Compound; Symmetry; System; Functional; Remark; Result
GeSiCSn; No. 156; 5 GPa; LDA; -; electronic DOS in a window of about ±0.2 eV centered on the Fermi energy 0.052 states/eV per atom
NbTiHfGe; No. 99; keeping the HfTiNbSn lattice; rVV10; -; "electronic DOS in a window of about ±0.2 eV centered on the Fermi energy 0.844 states/eV per atom; average band velocity magnitude at EF 3.023 10⁵ m/s"
BaCa2Mg; P4/mmm; -; HISS+SOC; -; "electronic DOS in a window of about ±0.2 eV centered on the Fermi energy 1.000 states/eV per atom; average band velocity magnitude at EF 3.401 10⁵ m/s"
CuScLa2; No. 99; -; vdW-DF; doubtful; electronic DOS in a window of about ±0.2 eV centered on the Fermi energy 1.479 states/eV per atom
Ca4Au; Pm-3m; -; WC; -; electronic DOS in a window of about ±0.2 eV centered on the Fermi energy 1.054 states/eV per atom
Sn5Ge2Si3; No. 44; -2.4% biaxial strain parallel to (100), zero out-of-plane strain; r2SCAN; -; "electronic DOS in a window of about ±0.2 eV centered on the Fermi energy 0.082 states/eV per atom; strain energy per atom 14.68 meV per atom; mean in-plane stress (negative in compression) -3.731 GPa"
InCu3; No. 194; -; HISS+SOC; -; electronic DOS in a window of about ±0.2 eV centered on the Fermi energy 0.265 states/eV per atom
MgY5; No. 187; keeping the Ca5Mg lattice; optB86b-vdW; -; electronic DOS in a window of about ±0.2 eV centered on the Fermi energy 2.271 states/eV per atom